Crystal	Symmetry	Case	Functional	Remark	Result
monoclinic ZrO2	P21/c	Se on O's site, on the 4e site with 3 Zr + 1 O neighbours at a mean 2.21 Å, with the pure elements as reservoirs	HSE06	an unsure finite-size correction; not checked against measurements	formation energy with Fermi level at valence band top (charge +6) -4.25 eV
N2H4 adsorbate on a distorted, bare cubic TaN(100) slab	-	intact molecule, surface coverage 0.65 nm^-2	r2SCAN+rVV10	the thin slab distorts; the surface is metastable, as it has a lower form	shortest bond from adsorbate N to surface Ta 2.36 Å; largest change in N-N bond length on adsorption 0.032 Å; largest change in N-H bond length on adsorption 0.011 Å
glassy InGaZnO4	-	Zn atom (bonded to 4 O at 1.87 to 2.19 Å) (the lower in coupling of 2 such), pristine, quenched model 2	HSE06 on r2SCAN geometries	such values missed their lab check; a learned potential made the glass	quadrupole coupling C_Q of ⁶⁷Zn -32.7 MHz
an isolated pair of neutral Mg and Ba atoms	-	lowest electronic state found, spin-unrestricted	scalar-relativistic r2SCAN	-	net number of unpaired spins (0.2 Å apart) 2; net number of unpaired spins (0.25 Å apart) 2; net number of unpaired spins (0.3 Å apart) 2; net number of unpaired spins (0.35 Å apart) 2; net number of unpaired spins (0.4 Å apart) 2; net number of unpaired spins (0.45 Å apart) 2
unimolecular decomposition of the free SiFClI cation to Cl + SiFI⁺	-	-	ωB97M-V//ωB97X-D3(BJ)	not checked against measurements	dissociation energy at 0 K 4.45 eV
zinc blende Si0.5Ge0.5	-	hydrogen–phosphorus defect pair (H_i–P_Ge), an ordered alloy, charge 0, atom: Si with 1 P at 2.31 Å and 3 Ge at 2.40 to 2.42 Å, 2.3 Å from the defect	PBEsol ΔSCF on r2SCAN geometries	such values missed their lab check; one k-point can split like atoms by about 0.3 eV; the frozen core may make Si's shifts 10 to 20% too large	core-level Si 2p binding-energy shift (relative to the perfect crystal) 0.35 eV
AlN(10-10), with one NH2 on each top Al and one H on each top N	-	C atom (in C4H10Al; bonded to 3 H and C; one of 2 alike) of the adsorbed product of the step N-H* + AlEt3 → N-AlEt2* + C2H6, coverage 1.08 per nm²	r2SCAN on r2SCAN+rVV10 geometries	the product may have lower forms	Bader charge of C (ground state) 0.00 e; Bader charge of C (with the core hole, counting its charge) -1.08 e; adsorbate's gain of Bader electrons with the core hole (which overstates the charge transfer) 0.12
hydroxylated wurtzite ZnO(0001) surface with 5.6 OH per nm² in bridge sites	-	surface O atom (bonded to H and 2 Zn; donating an H bond to F; 0.2 Å above the adsorbate-free surface's top heavy atom) beside reacted HF (split into F (on Zn) and H (on O)), areal coverage of 0.92 per square nanometer	r2SCAN on r2SCAN+rVV10 geometries	the slab has an unscreened polarization field; other products may be lower	Bader charge of O (ground state) -1.31 e; Bader charge of O (with the core hole, counting its charge) -0.81 e